Computed values

[r²SCAN+rVV10//rev-vdW-DF2] HCHO on Ru(0001) precovered with C7H11 (2,4-dimethylpentadienyl) at 1.3 per nm², 1.59 nm² cell, dmpd: 2,4-dimethylpentadienyl (remark: the same calculation in rev-vdW-DF2 missed its lab check on clean surfaces): adsorbate binding energy (negative = attractive) = -1.68 eV